According to DFT (PBEsol), a SnMo3(0001) slab (P63/mmc) (thickness t = 9.3 Å) has a surface energy of 1.65 J/m2.
According to rigid-ion Morse (force field), the (001) surface of Mg2ZnO3 (Immm) (13.6 Å film) has a surface energy of 1.99 J/m2.
According to PBEsol+D3, the (001) surface of GeSiO4 (P21/c) (9.4 Å film) (remark: doubtful: it includes the strain energy of another functional's geometry) has a surface energy of 2.19 J/m2.
At the DFT (PBEsol) level, the (10-10) surface of Cu2Al3 (P-3m1) (10.8 Å film) (remark: doubtful: it includes the strain energy of another functional's geometry) shows a surface energy of 1.61 J/m2.
At the r²SCAN+rVV10 level, a RuCuBaAs2(100) slab (I-4m2) (thickness t = 8.3 Å) (remark: doubtful: it includes the strain energy of another functional's geometry) shows a surface energy of 0.91 J/m2.
According to PBEsol+D3(BJ), a tetragonal Cu2S(001) slab (thickness t = 10.4 Å) (remark: doubtful: it includes the strain energy of another functional's geometry) has a surface energy of 1.14 J/m2.
According to DFT (PBEsol), the (11-20) surface of AgIn (P3m1) (7.8 Å film) has a surface energy of 0.58 J/m2.
At the DFT (PBEsol) level, a CrTiC2(11-20) slab (R-3m) (thickness t = 5.9 Å) (remark: doubtful) shows a surface energy of 3.11 J/m2.
According to DFT (PBEsol), a trirutile ZnSb2O6(001) slab (thickness t = 18.7 Å) has a surface energy of 2.09 J/m2.
According to DFT (PBEsol), a GaIn2As2Sb(100) slab (Imm2) (thickness t = 8.8 Å) (remark: doubtful: it includes the strain energy of another functional's geometry) has a surface energy of 0.53 J/m2.
According to DFT (r2SCAN), an Al2GaAsSb2(010) slab (Imm2) (thickness t = 6.4 Å) has a surface energy of 0.73 J/m2.
At the DFT (r2SCAN) level, the (010) surface of W3Re (Immm) (6.6 Å film) shows a surface energy of 3.38 J/m2.
According to DFT (r2SCAN), a PbMg2(111) slab (Fm-3m) (thickness t = 8.0 Å) (remark: doubtful: it includes the strain energy of another functional's geometry) has a surface energy of 0.46 J/m2.
At the MACE-MPA-0 (machine-learned potential) level, the (100) surface of rutile VO2 (P42/mnm) (6.8 Å film) shows a surface energy of 0.83 J/m2.
According to DFT (PBEsol), an Au(111) slab (Fm-3m) (thickness t = 9.5 Å) has a surface energy of 0.98 J/m2. In the lab, Au (fcc, Fm-3m) shows a mean surface energy of 1.4 J/m².
At the optB88-vdW level, the (001) surface of ZnWO4 (P2/c) (9.9 Å film) (remark: doubtful: it includes the strain energy of another functional's geometry) shows a surface energy of 1.21 J/m2.
At the PET-OMat-S (machine-learned potential) level, the (11-20) surface of Co2Pd (P-3m1) (6.6 Å film) shows a surface energy of 1.87 J/m2.
At the r²SCAN+rVV10 level, the (001) surface of NiSb2 (Pnnm) (11.7 Å film) (remark: doubtful: it includes the strain energy of another functional's geometry) shows a surface energy of 1.13 J/m2.
At the DFT (LDA) level, a TiO2-II(100) slab (thickness t = 4.6 Å) shows a surface energy of 1.59 J/m2. Experimentally, TiO2 (rutile, P42/mnm) has a mean surface energy of 2.2 J/m² (calorimetry).
According to DFT (PBEsol), a beta-TaNO(001) slab (thickness t = 7.7 Å) has a surface energy of 1.87 J/m2.
At the DFT (PBEsol) level, the (11-20) surface of breithauptite (NiSb) (P63/mmc) (thickness t = 7.8 Å) shows a surface energy of 1.14 J/m2.
At the DFT (r2SCAN) level, a ScLaTe(100) slab (P4/nmm) (thickness t = 11.1 Å) shows a surface energy of 0.87 J/m2.
At the revPBE level, a Ru(111) slab (Fm-3m) (thickness t = 10.9 Å) (remark: doubtful: it includes the strain energy of another functional's geometry) shows a surface energy of 2.16 J/m2.
At the DFT (PBE) level, an ordered Hf0.5Zr0.5C(10-10) slab (R-3m) (thickness t = 3.8 Å) (remark: doubtful: it includes the strain energy of another functional's geometry) shows a surface energy of 2.76 J/m2.
According to PET-OMat-S (machine-learned potential), a ThCr2Si2-type Ni2BaAs2(100) slab (thickness t = 8.3 Å) has a surface energy of 0.53 J/m2.
At the DFT (r2SCAN) level, a SiO2(110) slab (C2221) (thickness t = 13.1 Å) shows a surface energy of 1.91 J/m2. Measurements on SiO2 (amorphous) find a mean surface energy of 0.26 J/m² (296 K, total surface energy, anhydrous, heat of solution).
According to DFT (r2SCAN), a VTi2Zr2N5(010) slab (Imm2) (thickness t = 6.5 Å) (remark: doubtful: it includes the strain energy of another functional's geometry) has a surface energy of 1.51 J/m2.
According to SCAN, the (001) surface of rock-salt PbSe (Fm-3m) (6.2 Å film) (remark: doubtful: it includes the strain energy of another functional's geometry) has a surface energy of 0.17 J/m2.
According to DFT (PBEsol), the (001) surface of Rh2Al9 (P21/c) (4.3 Å film) has a surface energy of 1.72 J/m2.
At the DFT (PBEsol) level, a Sn3Ge2Pb(010) slab (Imm2) (thickness t = 6.7 Å) shows a surface energy of 0.65 J/m2.
According to DFT (PBE), a Cu2Ca3O4Cl2(101) slab (I4/mmm) (thickness t = 3.8 Å) has a surface energy of 0.68 J/m2.
According to DFT (PBEsol), a NiPtCo(010) slab (Imm2) (thickness t = 7.2 Å) has a surface energy of 2.63 J/m2.